(100)-oriented CaMgGe surface [No. 62], 14.8 Å thick layer by PBEsol (remark: doubtful) => vacuum work function 2.15 eV
(001)-oriented VP4 surface [No. 15], 10.8 Å thick layer by PBEsol => vacuum work function 5.04 eV
Pt3Zn2, film, in (0001) orientation,, film thickness ~11 Å, {111}-oriented with respect to the parent cubic axes, Rh in place of the outermost Pt by sX-LDA (remark: doubtful) => vacuum work function 5.32 eV
Sc5Pd4Zn [P4/mmm], (110) surface, 9.2 Å film by r2SCAN+rVV10 => vacuum work function 3.71 eV
ZrNi2Ga, film, in (110) orientation,, around 8 angstroms thick, outermost gallium swapped out for germanium by MVS => vacuum work function 3.78 eV
(110)-oriented Ca5AuZn4 surface [No. 123], 5.1 Å thick layer by PBEsol => vacuum work function 2.85 eV
(10-10)-oriented CaLa2Ag6 surface [No. 191], 21.4 Å thick layer by mBEEF => vacuum work function 3.36 eV
EuCd2Sb2 [P-3m1], (0001) surface, 14.9 Å film by PBEsol => vacuum work function 3.79 eV
(10-10)-oriented Ca3Ag3As2Sb surface [No. 189], 6.2 Å thick layer by r2SCAN (remark: doubtful) => vacuum work function 2.64 eV
(110)-oriented Ir2Rh surface [No. 139], 9.5 Å thick layer by r2SCAN => vacuum work function 5.44 eV
(110)-oriented RuIrCuAl surface [No. 99], 6.1 Å thick layer by vdW-DF3-opt1 => vacuum work function 5.07 eV
(10-10)-oriented Sc3Cu3SiGe2 surface [No. 189], 11.1 Å thick layer by PBEsol => vacuum work function 3.24 eV
MgGaAs [C2], (001) surface, 7.5 Å film by r2SCAN+D3(BJ)-ATM => vacuum work function 3.21 eV
(11-20)-oriented WTi2VC4 surface [No. 160], 7.5 Å thick layer by r2SCAN => vacuum work function 4.03 eV
(100)-oriented TiPdAu2 surface [No. 59], 7.0 Å thick layer by WC => vacuum work function 4.72 eV
(001)-oriented SrPdP surface [No. 198], 12.7 Å thick layer by BLYP => vacuum work function 2.92 eV
IrRhAl4, film, in (010) orientation,, thickness t ≈ 7 Å (ordered-cell indices), Pt substitution at the outermost Al sites by HISS => vacuum work function 5.26 eV
(010)-oriented Ti5In surface [No. 38], 4.4 Å thick layer by PBEsol => vacuum work function 3.52 eV
FePd2Zn, (110) film, about 8 Å thick, with Ga for the outermost Zn by r2SCAN => vacuum work function 4.56 eV
(100)-oriented VMn2Al5 surface [No. 139], 9.5 Å thick layer by r2SCAN (remark: doubtful) => vacuum work function 4.51 eV
(0001)-oriented Fe6ZrGe4 surface [No. 166], 6.6 Å thick layer by LDA (remark: not the ground state) => vacuum work function 4.98 eV
(001)-oriented ZrAg4 surface [No. 71], 14.5 Å thick layer by r2SCAN => vacuum work function 3.42 eV
Sc2SbBi [Pbcm], (100) surface, 8.3 Å film by N12 => vacuum work function 4.00 eV
(110)-oriented Y4RuPt3 surface [No. 123], 9.7 Å thick layer by r2SCAN => vacuum work function 3.38 eV